| Formula | Symmetry | System | Theory | Remark | Result |
|---|---|---|---|---|---|
| amorphous 3:2:1 indium-gallium-zinc oxide | - | O atom (bonded to 2 In and 1 Zn; 2.77 Å from the defect) at interstitial H (charge -1; as H on metal; nearest metals In at 1.7 Å, In at 2.0 Å, Ga at 2.6 Å, Ga at 2.7 Å and Ga at 3.5 Å) | LAK on r2SCAN geometries | such values missed their lab check; a learned potential made the glass; usually not the lowest form at this charge | electric quadrupole coupling constant C_Q of the O-17 nucleus 4.54 MHz |
| Cu4Hf3Si4 | Immm | r2SCAN-relaxed structure, a < b < c | HSE06 | - | ρ₀λ product along a (constant mean free path approximation) 23.3 ×10⁻¹⁶ Ω m²; (ρ₀λ)_b, constant mean free path 14.4 ×10⁻¹⁶ Ω m²; ρλ along the c axis at constant λ 19.6 ×10⁻¹⁶ Ω m²; resistivity × mean free path (constant MFP, based on direction-averaged conductivity) 18.3 ×10⁻¹⁶ Ω m² |
| reaction of HF(aq) with the silicon nitride model cage Si4(NH)6 that breaks the Si–N bond of Si(NH2)-NH at one corner (remaining corners terminated with H) | - | direct reaction in 1 M etchant without forming an adduct, 3 extra explicit solvent waters | PBE0-D3(BJ)/SMD//B3LYP-D4 | this method missed its lab check | free energy of the pre-reaction complex with respect to the isolated reactants at 25 °C -1.6 kJ/mol; ΔG‡ relative to separated reactants (Si-F forming, Si-N breaking, 25 °C) 12.3 kJ/mol; relative free energy of the product complex (PC) at 25 °C, with the sum of the isolated reactants set to zero -104.0 kJ/mol |
| gaseous WCl5(NEtMe) | - | name: pentachloro(ethylmethylamido)tungsten | ωB97X-D3(BJ) | - | Hirshfeld charge on W 0.58 e; Hirshfeld q_min(Cl) -0.18 e; most positive Hirshfeld charge on a single Cl atom -0.13 e; Hirshfeld charge of the ethylmethylamido group 0.11 e |
| H-covered GaN(000-1) surface | - | reaction H* + H* → H2(g) (recombinative desorption) at two neighbouring top atoms (N-H and N-H), 0.75 ML H coverage, 1.05 nm² surface cell | transition-state theory on rev-vdW-DF2//r2SCAN+rVV10 | r2SCAN+rVV10 missed its lab check on barriers; a lower path may exist; a spin crossing wasn't calculated; an unconfirmed saddle; its electronic state is in doubt | log k (base 10, s⁻¹), 700 °C -10.1; log k (base 10, s⁻¹), 900 °C -5.8; log k (base 10, s⁻¹), 1100 °C -2.7 |
| β-trisilicon tetranitride | P63/m | Ge_Si defect, net magnetization 0 μB (q = 0), 1 μB (q = -1) | HSE06 | one charge is never the lowest (negative U); from an extrapolated curve; such values missed their lab check | E(q = -1, Req of q = 0) − E(q = -1, Req of q = -1) 1.29 eV; Huang–Rhys factor S for relaxation in charge state -1 from the geometry of charge state 0 28 |
| alpha-aluminum(III) oxide | - | Pt_Al defect | HSE06 | - | shortest Pt–O separation, defect charge -1 2.09 Å; off-centre displacement of the Pt atom at charge -1 0.09 Å; shortest Pt–O separation, defect charge -2 1.98 Å; off-centre displacement of the Pt atom at charge -2 0.73 Å; shortest Pt–O separation, defect charge -3 1.95 Å; off-centre displacement of the Pt atom at charge -3 0.98 Å |
| hexagonal boron nitride | - | C_N defect, at the measured lattice, charge 0, spin 1/2, about D3h symmetry, nucleus: N with 3 B at 1.44 to 1.45 Å, 2.54 Å from the atom with the most spin, mean of 6 alike | DD-PBE0 on HSE06 geometries | - | ¹⁴N Fermi contact hyperfine constant 0.53 MHz; dipolar hyperfine coupling T of ¹⁴N (A∥ = A_iso + 2T) 1.20 MHz; ¹⁴N nuclear quadrupole coupling constant -0.41 MHz; N↑ − N↓ in the atom's Voronoi cell 0.023 electrons |